[ωB97M-V/C-PCM//B3LYP-D4] reaction in water of the OH⁻ anion with the silicon nitride model compound Si(OH)3-NH2 to break the Si–N bond, explicit solvation by 2 further H2O, 1 mol dm⁻³ etchant, by an associative mechanism (remark: this method missed its lab check): relative Gibbs energy of the pre-reactive complex (25 °C, separated reactants as zero) = -8.5 kJ/mol, G_rel of the 1st TS (forming Si–O bond, 25 °C, zero at separated reactants) = 27.9 kJ/mol, free-energy difference at 25 °C (first intermediate, an adduct, minus separated reactants) = 5.2 kJ/mol, relative Gibbs energy of TS2 (hydrogen transfer, 25 °C, separated reactants as zero) = 20.8 kJ/mol, Gibbs free energy of the second intermediate (adduct) relative to the separated reactants at 25 °C = -3.3 kJ/mol, Gibbs energy ΔG of transition state 3 (hydrogen transfer step) with respect to infinitely separated reactants at 25 °C = 4.3 kJ/mol
[ωB97M-V/SMD//B3LYP-D4] acid hydrolysis of the Si–Ge bond in the SiGe cluster model SiH(OH)2-GeH3 by aqueous H3O⁺, 3 additional explicit water molecules, 1 M etchant, direct pathway without adduct formation (remark: this method missed its lab check; probably too high, as the hydronium must stay beside the bond): relative Gibbs energy of the pre-reactive complex (25 °C, separated reactants as zero) = 31.1 kJ/mol, relative free energy of the first TS at 25 °C (Si–O formation, Si–Ge rupture and H transfer, separated reactants taken as zero) = 121.4 kJ/mol, ΔG of the intermediate vs. separated reactants (bond broken, new group bound to the center, 25 °C) = 97.6 kJ/mol, free energy of the second transition state (2 hydrogen transfers) with respect to the isolated reactants at 25 °C = 98.5 kJ/mol, ΔG of the product complex vs. separated reactants (25 °C) = -56.0 kJ/mol